Calculated properties

When RuZr6O (No. 2) is calculated with DFT (r2SCAN), the average volume per atom is 19.2 A^3/atom.
When CdBr2Cl3 (No. 2) is calculated with r2SCAN+rVV10, the theoretical density is 3.81 g/cm³, the energy relative to the most stable decomposition products is 57 meV/atom and the cohesive energy is 2.08 eV/atom.
When Co2MnYB2 (No. 191) is calculated with DFT (r2SCAN), the theoretical density is 7.00 g/cm³, the energy relative to the most stable decomposition products is 120 meV/atom, the cohesive energy is 5.21 eV/atom and the DOS at the Fermi level is 0.35 per eV per atom.
We ran PBEsol+DMFT at 600 K with a fixed double counting, paramagnetic on Mn3VTiZr (No. 186) (double counting: fixed, bands: pbesol, kelvin: 600) and found that its DMFT gap in the paramagnetic phase is 0.0 eV, its DMFT mass renormalization is 1.40, its electronic specific heat coefficient γ per formula unit from dynamical mean-field theory is 25.4 mJ/(mol K²), its largest screened local moment along one axis from paramagnetic DMFT is 0.50 μ_B and its max. local √⟨m_z²⟩ (DMFT) is 2.04 μ_B.
We ran r2SCAN+rVV10 on the (001) IrTh3H4O4 surface (No. 127) and found that its WF is 4.02 eV.
We ran hybrid DFT (HSE06) on ZnMoN2 (P63/mmc) and found that its calculated minimum vertical gap between the valence and conduction bands is 2.37 eV.
We ran DFT (r2SCAN) on ScZnN (No. 129) and found that its theoretical density is 5.53 g/cm³, its energy relative to the most stable decomposition products is 139 meV/atom, its cohesive energy is 4.74 eV/atom and its DOS at the Fermi level is 0.23 per eV per atom.
We ran r2SCAN+rVV10 on AuNbSe4 (C2/m) and found that its formation enthalpy is -0.53 eV/atom.
When Al2MgSiO6 (No. 12) is calculated with DFT (r2SCAN), the calculated electronic band gap is 5.55 eV.
We ran DFT (r2SCAN) on C40 vanadium disilicide (No. 180) (no spin) and found that its theoretical density is 4.75 g/cm³, its cohesive energy is 5.13 eV/atom and its DOS at the Fermi level is 0.628 per eV per atom. When VSi2 (CrSi2 type, P6222) is measured, the density is 4.71 g/cm³ (X-ray).
When BiIn3 (No. 148) (no spin) is calculated with r2SCAN+rVV10, the theoretical density is 8.12 g/cm³, the cohesive energy is 2.61 eV/atom and the DOS at the Fermi level is 0.448 per eV per atom.
We ran r2SCAN+rVV10 on SnO6N2 (No. 4) and found that its calculated electronic band gap is 2.09 eV.
When Sn2OS3 (P2/m) is calculated with r2SCAN+rVV10, the theoretical density is 4.78 g/cm³, the energy relative to the most stable decomposition products is 56 meV/atom and the cohesive energy is 3.99 eV/atom.
We ran r2SCAN+rVV10 on ZrNaON (No. 59) and found that its bulk modulus B is 127 GPa.
When Co7H (No. 166) (double counting: fixed, kelvin: 600) is calculated with PBEsol+DMFT at 600 K with a fixed double counting, paramagnetic, the DMFT gap in the paramagnetic phase is 0.0 eV, the DMFT mass renormalization is 2.10, the electronic specific heat coefficient γ per formula unit from dynamical mean-field theory is 97.6 mJ/(mol K²), the largest screened local moment along one axis from paramagnetic DMFT is 0.80 μ_B and the max. local √⟨m_z²⟩ (DMFT) is 1.63 μ_B.
We ran DFT (r2SCAN) on Mg3Ti5N4 (P63/mmc) and found that its bulk modulus B is 125 GPa.